* TiRuAs (space group P-62m): r2SCAN meta-GGA number of 3d electrons per titanium atom in filled states 2.9, occupied Ti 3d band centre relative to E$_{F}$ -2.30 eV, number of 4d electrons per ruthenium atom in filled states 7.3, occupied Ru 4d band centre relative to E$_{F}$ -2.89 eV, number of 4s electrons per arsenic atom in filled states 1.5, occupied As 4s band centre relative to E$_{F}$ -12.76 eV
* CaRh$_{4}$As$_{12}$ (space group Im$\bar{3}$): r2SCAN meta-GGA formation energy -0.54 eV/atom
* SrZn$_{2}$P$_{2}$ (space group I4/mmm): r2SCAN meta-GGA G 22.4 GPa, elastic modulus (E) 60.0 GPa, negative ratio of transverse to axial strain 0.34, density ρ 4.65 g/cm3, bulk modulus 62.8 GPa, universal anisotropy index A^U 6.3
* La$_{2}$NbRh$_{3}$As$_{4}$ (space group P$\bar{4}$m2): r2SCAN meta-GGA free-carrier plasma frequency 2.84 eV, rms electron group velocity at E$_{F}$ 4.44 ×10⁵ m/s, bulk resistivity × electron mean free path 31.0 ×10⁻¹⁶ Ω m², ħω_p,min 1.16 eV, maximum plasma energy ħω_p 3.38 eV, figure of merit ρλ along the optimal transport axis 23.0 ×10⁻¹⁶ Ω m²
* AgAuZnGa (space group F$\bar{4}$3m): r2SCAN meta-GGA reflectance at 450 nm 71 %, reflectance at 550 nm 72 %, reflectance at 633 nm 72 %, reflectance at 650 nm 72 %
* Ag$_{3}$SiP$_{7}$ (space group P2$_{1}$/m): r2SCAN meta-GGA splitting of the top two valence bands 0.18 eV
* Ra$_{2}$SrNpO$_{6}$ (space group P2$_{1}$/c): r2SCAN meta-GGA electron effective mass along a direction 12° from [001] 37 mₑ, b-axis electron effective mass 37 mₑ
* Cs2KCoF6 (space group Immm): r2SCAN+U calculated E$_{g}$^dir 2.57 eV